Calculated properties

Compound  Space group  Functional  Result
Al2In2ScN5  R3m, No. 160  PBEsol  elastic tensor component C13 92.42 GPa; elastic tensor component C33 319.4 GPa; elastic tensor component C44 37.81 GPa; isotropic Poisson ratio (VRH) 0.337
WAlN2  P3m1  PBEsol  elastic tensor component C13 163.4 GPa; elastic tensor component C33 581.1 GPa; elastic tensor component C44 70.45 GPa; isotropic Poisson ratio (VRH) 0.322; isotropic aggregate VP 6.608 km/s; vt (polycrystal) 3.385 km/s
YAlO3  R32  PBEsol  elastic tensor component C13 122.7 GPa; elastic tensor component C33 229.9 GPa; elastic tensor component C44 75.81 GPa; isotropic Poisson ratio (VRH) 0.312
ordered W0.5Mo0.5N  P3m1, No. 156  PBEsol  elastic tensor component C13 249.0 GPa; elastic tensor component C33 678.4 GPa; elastic tensor component C44 50.14 GPa
ordered AlP0.4As0.6  I-4m2, No. 119  PBEsol  elastic tensor component C13 59.04 GPa; elastic tensor component C33 115.1 GPa; elastic tensor component C44 54.22 GPa; isotropic Poisson ratio (VRH) 0.273; empirically estimated Vickers hardness 6.315 GPa; isotropic aggregate VP 6.467 km/s
GaBAsSb  R3m, No. 160  PBEsol  elastic tensor component C13 35.29 GPa; elastic tensor component C33 192.7 GPa; elastic tensor component C44 48.10 GPa; isotropic Poisson ratio (VRH) 0.221; empirically estimated Vickers hardness 8.652 GPa; isotropic aggregate VP 5.320 km/s
ordered LiCl0.75Br0.25  R-3m, No. 166  PBE  elastic tensor component C13 14.63 GPa; elastic tensor component C33 61.23 GPa; elastic tensor component C44 17.17 GPa; isotropic Poisson ratio (VRH) 0.242; isotropic aggregate VP 4.739 km/s; vt (polycrystal) 2.766 km/s
ordered Ga0.8Al0.2P  I-4, No. 82  PBE  elastic tensor component C13 54.15 GPa; elastic tensor component C33 125.2 GPa; elastic tensor component C44 63.71 GPa; isotropic Poisson ratio (VRH) 0.234; empirically estimated Vickers hardness 7.604 GPa; isotropic aggregate VP 6.285 km/s
Al3Ga4PAs6  R3m, No. 160  PBEsol  elastic tensor component C13 35.97 GPa; elastic tensor component C33 145.8 GPa; elastic tensor component C44 37.38 GPa; isotropic Poisson ratio (VRH) 0.255; empirically estimated Vickers hardness 6.410 GPa
ordered InSe0.5S0.5  R3m, No. 160  PBE+D3(BJ)  elastic tensor component C13 13.28 GPa; elastic tensor component C33 35.29 GPa; elastic tensor component C44 10.89 GPa
ZnSiN2 (zinc silicon nitride)  P3m1, No. 156  PBE  elastic tensor component C13 76.65 GPa; elastic tensor component C33 365.2 GPa; elastic tensor component C44 72.35 GPa
ordered Mg0.5Hg0.5S  R3m, No. 160  PBE  elastic tensor component C13 35.00 GPa; elastic tensor component C33 84.74 GPa; elastic tensor component C44 14.98 GPa
Sn2GeSeTe2  P3m1, No. 156  PBE  elastic tensor component C13 20.02 GPa; elastic tensor component C33 35.34 GPa; elastic tensor component C44 19.30 GPa; isotropic Poisson ratio (VRH) 0.252
GeSi11  P-4m2, No. 115  PBEsol  elastic tensor component C13 58.74 GPa; elastic tensor component C33 150.5 GPa; elastic tensor component C44 72.34 GPa
AlScYN3  P3m1, No. 156  PBE  elastic tensor component C13 86.79 GPa; elastic tensor component C33 410.6 GPa; elastic tensor component C44 112.7 GPa
Al2InSc2N5  R-3m, No. 166  PBEsol  elastic tensor component C13 99.31 GPa; elastic tensor component C33 462.4 GPa; elastic tensor component C44 118.5 GPa; isotropic Poisson ratio (VRH) 0.248